First-principles data

crystal	space group	system	method	computed energy band gap [eV]
LaRhPtAl2	#129	-	PBEsol	0.00
Sc2Pt2Ga	-	film with its surfaces parallel to the (100) planes, approximately 8 Å thick, indexed in the ordered unit cell, with Sn on the outermost Ga sites	HSE12s+SOC	0.00